DFT results

Compound & Space group & Functional & Result \\
\hline
Mg$_{2}$AgGa$_{9}$ & P4/mmm & DFT (r2SCAN) & absorptive part of the interband relative permittivity at 0.5 eV 163; absorptive part of the interband relative permittivity at 0.75 eV 143; absorptive part of the interband relative permittivity at 1 eV 123; absorptive part of the interband relative permittivity at 1.25 eV 67; absorptive part of the interband relative permittivity at 1.5 eV 37; absorptive part of the interband relative permittivity at 2 eV 17 \\
La$_{2}$TiRh$_{4}$Si$_{3}$ & P$\bar{4}$m2 & DFT (r2SCAN) & absorptive part of the interband relative permittivity at 0.5 eV 51; absorptive part of the interband relative permittivity at 0.75 eV 46; absorptive part of the interband relative permittivity at 1 eV 33; absorptive part of the interband relative permittivity at 1.25 eV 28; absorptive part of the interband relative permittivity at 1.5 eV 17; absorptive part of the interband relative permittivity at 2 eV 16 \\
Mg$_{3}$Au$_{4}$Al$_{2}$ & C2/m & DFT (r2SCAN) & absorptive part of the interband relative permittivity at 3 eV 7.7; absorptive part of the interband relative permittivity at 5 eV 2.9 \\
La$_{2}$CuSe & Cmcm & r2SCAN+rVV10 & absorptive part of the interband relative permittivity at 3 eV 5.7; absorptive part of the interband relative permittivity at 5 eV 7.1 \\
La$_{2}$Cu$_{5}$Au$_{5}$ & Pmmm & DFT (r2SCAN) & absorptive part of the interband relative permittivity at 0.5 eV 76; absorptive part of the interband relative permittivity at 0.75 eV 52; absorptive part of the interband relative permittivity at 1 eV 30; absorptive part of the interband relative permittivity at 1.25 eV 16; absorptive part of the interband relative permittivity at 1.5 eV 11; absorptive part of the interband relative permittivity at 2 eV 8.9 \\
Ca$_{5}$Sn$_{3}$ & P6$_{3}$/mcm & DFT (r2SCAN) & absorptive part of the interband relative permittivity at 3 eV 8.3; absorptive part of the interband relative permittivity at 5 eV 6.2 \\
CoCuGa2 & P4/mmm & DFT (r2SCAN) & absorptive part of the interband relative permittivity at 3 eV 13; absorptive part of the interband relative permittivity at 5 eV 12 \\
Sr$_{2}$Ga$_{2}$Al & C2/m & DFT (r2SCAN) & absorptive part of the interband relative permittivity at 0.5 eV 28; absorptive part of the interband relative permittivity at 0.75 eV 20; absorptive part of the interband relative permittivity at 1 eV 20; absorptive part of the interband relative permittivity at 1.25 eV 21; absorptive part of the interband relative permittivity at 1.5 eV 22; absorptive part of the interband relative permittivity at 2 eV 20 \\
ordered LaIn$_{0.2}$Ga$_{0.8}$ & P4/mmm & DFT (r2SCAN) & absorptive part of the interband relative permittivity at 0.5 eV 20; absorptive part of the interband relative permittivity at 0.75 eV 36; absorptive part of the interband relative permittivity at 1 eV 47; absorptive part of the interband relative permittivity at 1.25 eV 50; absorptive part of the interband relative permittivity at 1.5 eV 38; absorptive part of the interband relative permittivity at 2 eV 24 \\
Rh₂CuB & Cmcm & DFT (r2SCAN) & absorptive part of the interband relative permittivity at 0.5 eV 61; absorptive part of the interband relative permittivity at 0.75 eV 43; absorptive part of the interband relative permittivity at 1 eV 38; absorptive part of the interband relative permittivity at 1.25 eV 27; absorptive part of the interband relative permittivity at 1.5 eV 20; absorptive part of the interband relative permittivity at 2 eV 23 \\
Sc$_{6}$CP$_{2}$S$_{3}$ & C2/m & DFT (r2SCAN) & absorptive part of the interband relative permittivity at 0.5 eV 8.4; absorptive part of the interband relative permittivity at 0.75 eV 4.0; absorptive part of the interband relative permittivity at 1 eV 2.7; absorptive part of the interband relative permittivity at 1.25 eV 1.9; absorptive part of the interband relative permittivity at 1.5 eV 1.6; absorptive part of the interband relative permittivity at 2 eV 3.5 \\
Hf$_{8}$In & I4/mmm & DFT (r2SCAN) & absorptive part of the interband relative permittivity at 0.5 eV 71; absorptive part of the interband relative permittivity at 0.75 eV 64; absorptive part of the interband relative permittivity at 1 eV 44; absorptive part of the interband relative permittivity at 1.25 eV 38; absorptive part of the interband relative permittivity at 1.5 eV 30; absorptive part of the interband relative permittivity at 2 eV 19 \\